Computed values

At the r²SCAN level, c-BP (species: P) shows a reaction energy for loss of P as a solid of 0.71 eV per P atom and a first-step mass loss due to P release of 61.8 %.